We ran ωB97M-V/C-PCM//B3LYP-D4 on Si-H bond cleavage in Si(SiH3)3-H (Si cluster model) by aqueous F⁻ (explicit solvation by 2 further H2O, 1 mol dm⁻³ etchant, by an associative mechanism) (remark: this method missed its lab check) and found that its Gibbs free energy of the reactant complex relative to the separated reactants at 25 °C is 30.3 kJ mol⁻¹, its free energy of the Si–F bond-forming transition state TS1 relative to the isolated reactants at 25 °C is 48.7 kJ mol⁻¹, its ΔG(INT) vs. separated reactants (adduct, 25 °C) is 38.2 kJ mol⁻¹, its free energy of the Si–H cleavage/H-transfer transition state TS2 at 25 °C relative to the reactants at infinite separation is 109.5 kJ mol⁻¹ and its Gibbs free energy of the product complex relative to the separated reactants at 25 °C is -9.0 kJ mol⁻¹.

We ran ωB97M-V/C-PCM//B3LYP-D4 on the wet-etch reaction in which aqueous OH⁻ breaks the Si-Si bond of silicon modeled as a SiH2(SiH3)-SiH3 cluster (no additional explicit H2O molecules, 1 mol/L etchant, associative route) (remark: this method missed its lab check; with so few waters the separated reactants lie too high, so the etchant seems too reactive) and found that its Gibbs free energy of the reactant complex relative to the separated reactants at 25 °C is 18.3 kJ mol⁻¹, its free energy of the Si–O bond-forming transition state TS1 relative to the isolated reactants at 25 °C is 22.6 kJ mol⁻¹, its G(first intermediate, adduct) − G(separated reactants) at 25 °C is -52.4 kJ mol⁻¹, its Gibbs free energy of the second intermediate (bond cleaved, new group on the central atom) relative to the separated reactants at 25 °C is -59.3 kJ mol⁻¹, its Gibbs free energy of TS3 (H transfer) relative to the separated reactants at 25 °C is -43.9 kJ mol⁻¹ and its Gibbs free energy of the product complex relative to the separated reactants at 25 °C is -110.4 kJ mol⁻¹.

We ran LC-ωPBE-D3(BJ)/SMD//B3LYP-D4 on the aqueous cleavage of the Si-Ge bond of Si(GeH3)(OH)2-GeH3 (a cluster model of SiGe) by F⁻ (4 further explicit waters, etchant at 1 mol/L, associative path) (remark: this method missed its lab check) and found that its Gibbs free energy of the reactant complex relative to the separated reactants at 25 °C is 13.9 kJ mol⁻¹, its free energy of the Si–F bond-forming transition state TS1 relative to the isolated reactants at 25 °C is 41.6 kJ mol⁻¹, its G(first intermediate, adduct) − G(separated reactants) at 25 °C is 32.0 kJ mol⁻¹, its ΔG(isolated reactants → transition state 2) for cleavage of the Si–Ge bond at 25 °C is 47.9 kJ mol⁻¹, its Gibbs free energy of the second intermediate (bond cleaved, new group on the central atom) relative to the separated reactants at 25 °C is 25.8 kJ mol⁻¹ and its Gibbs free energy of TS3 (H transfer) relative to the separated reactants at 25 °C is 32.6 kJ mol⁻¹.

We ran PBE0-D3(BJ)/SMD//B3LYP-D4 on Si-O bond breaking by OH⁻ in the water-solvated Si(CH3)(OH)2-OSiH3 cluster model of a low-permittivity organosilicate (1 extra explicit H2O, 1 M etchant, associative mechanism) (remark: this method missed its lab check; with so few waters the separated reactants lie too high, so the etchant seems too reactive) and found that its Gibbs free energy of the reactant complex relative to the separated reactants at 25 °C is -26.7 kJ mol⁻¹, its Gibbs free energy of the first transition state (Si-O bond formation and H transfer) relative to the separated reactants at 25 °C is 31.4 kJ mol⁻¹, its ΔG(INT) vs. separated reactants (adduct, 25 °C) is 7.4 kJ mol⁻¹, its ΔG(isolated reactants → transition state 2) for cleavage of the Si–O bond at 25 °C is 10.8 kJ mol⁻¹ and its Gibbs free energy of the product complex relative to the separated reactants at 25 °C is -31.7 kJ mol⁻¹.

We ran ωB97M-V/C-PCM//B3LYP-D4 on the aqueous cleavage of the Si-N bond of Si(OH)3-NHSiH3 (a cluster model of silicon nitride) by HF (no further explicit waters, etchant at 1 mol/L, associative path) (remark: this method missed its lab check) and found that its Gibbs free energy of the reactant complex relative to the separated reactants at 25 °C is 3.9 kJ mol⁻¹, its Gibbs free energy of the first transition state (Si-F bond formation and H transfer) relative to the separated reactants at 25 °C is 53.7 kJ mol⁻¹, its ΔG(INT) vs. separated reactants (adduct, 25 °C) is -38.5 kJ mol⁻¹, its ΔG(isolated reactants → transition state 2) for cleavage of the Si–N bond at 25 °C is -30.3 kJ mol⁻¹ and its Gibbs free energy of the product complex relative to the separated reactants at 25 °C is -58.3 kJ mol⁻¹.

When Si–Ge bond cleavage in Si(OH)2F-GeH3 (a cluster model of SiGe) by HF in aqueous solution (explicit solvation by 3 further H2O, 1 mol dm⁻³ etchant, by an associative mechanism) is calculated with LC-ωPBE-D3(BJ)/SMD//B3LYP-D4 (remark: this method missed its lab check), the Gibbs free energy of the reactant complex relative to the separated reactants at 25 °C is 18.2 kJ mol⁻¹, the ΔG(separated reactants → TS1) for Si-F formation with 2 H transfers at 25 °C is 37.5 kJ mol⁻¹, the G(first intermediate, adduct) − G(separated reactants) at 25 °C is 29.0 kJ mol⁻¹, the ΔG(isolated reactants → transition state 2) for cleavage of the Si–Ge bond at 25 °C is 80.4 kJ mol⁻¹, the Gibbs free energy of the second intermediate (bond cleaved, new group on the central atom) relative to the separated reactants at 25 °C is 65.8 kJ mol⁻¹ and the Gibbs free energy of the product complex relative to the separated reactants at 25 °C is -88.2 kJ mol⁻¹.

When the splitting of the Ti–N bond of Ti(OH)3-NH2 (a molecular model of the oxidised surface of titanium nitride) on reaction with H3PO4 in water (explicit solvation by 3 further H2O, 1 mol dm⁻³ etchant, mechanism in which the metal first coordinates the new ligand) is calculated with ωB97M-V/C-PCM//B3LYP-D4 (remark: this method missed its lab check; includes the metal's uptake of water; the metal may hold too few waters), the Gibbs free energy of the reactant complex relative to the separated reactants at 25 °C is -44.8 kJ mol⁻¹, the Gibbs energy with respect to the infinitely separated reactants of the intermediate with the bond intact and a new group other than water coordinated to the metal at 25 °C is -80.8 kJ mol⁻¹, the relative Gibbs energy of TS2 (Ti-N cleavage and H transfer, 25 °C, separated reactants = 0) is -30.7 kJ mol⁻¹ and the Gibbs free energy of the product complex relative to the separated reactants at 25 °C is -77.1 kJ mol⁻¹.

We ran PBE0-D3(BJ)/SMD//B3LYP-D4 on the aqueous cleavage of the Al-N bond of AlF2(H2O)-NHAl(OH)2(H2O) (a cluster model of AlN) by H2O2 (keeping its O-O bond) (3 further explicit waters, etchant at 1 mol/L, a path on which the metal first binds the new group) (remark: this method missed its lab check; includes the metal's uptake of water; the metal may hold too few waters; forms with a further bridge, which can be much lower, were left out) and found that its Gibbs free energy of the reactant complex relative to the separated reactants at 25 °C is -13.2 kJ mol⁻¹, its free energy of the Al–O bond-forming transition state TS1 relative to the isolated reactants at 25 °C is 9.9 kJ mol⁻¹, its Gibbs energy with respect to the infinitely separated reactants of the intermediate with the bond intact and a new group other than water coordinated to the metal at 25 °C is -6.1 kJ mol⁻¹, its relative Gibbs energy of TS2 (Al-N cleavage and H transfer, 25 °C, separated reactants = 0) is 46.9 kJ mol⁻¹ and its Gibbs free energy of the product complex relative to the separated reactants at 25 °C is -43.4 kJ mol⁻¹.